Simulation summary

Compound & Method & Remark & Height of silicon above the surface atomic plane of the 2D layer (charge state +1) [Å] & Si Bader charge, charge state +1 [e] & Spin magnetic moment per supercell, charge state 0 [μB] & Distance from Si to the nearest S atom, charge state q = 0 [Å] & Height of silicon above the surface atomic plane of the 2D layer (charge state 0) [Å] & Si Bader charge, charge state 0 [e] \\
\hline
Si adatom defect in free-standing monolayer WS₂ (2H phase) & HSE06 hybrid DFT & such sites, shapes and spins missed their lab check & 1.73 & 0.87 & 2 & 2.22 & 2.22 & 0.41 \\